Mg4IrCu [I422], at 10 GPa | r²SCAN | DOS within ~0.2 eV of EF: 0.187 states/eV per atom
tetragonal Al5P2AsN2 [I-4m2], at 1.5 GPa | PBEsol | min. optical phonon freq. at Γ (imag. as negative): 71.42 cm^-1 | mean electronic dielectric constant ε∞: 8.303 | n∞ (orientational average): 2.882